formula; symmetry; system; theory; result
InSbSeTe2; No. 44; -1.2% (001) biaxial strain; PBEsol; "unit-cell parameter a 4.210 Å; b-axis length 5.982 Å; cell length c 22.28 Å; ρ_calc 6.756 g/cm^3; average nearest-neighbor distance ⟨d_NN⟩ 2.946 Å; distance from indium to the closest atom in its first coordination shell 2.954 Å"
InAl2Sb3; No. 156; uniaxially strained by +1% along [0001]; PBE+D3; "strain energy 0.838 meV atom⁻¹; σ (uniaxial, tension positive) 0.846 GPa"
ordered Sn0.25Si0.75C; No. 215; uniaxially strained by -2.4% along [111]; PBEsol; volume per atom 11.4 Å³ per atom
GaAlB2N4; P-6m2; -; rev-vdW-DF2; electron effective mass 0.77 m_e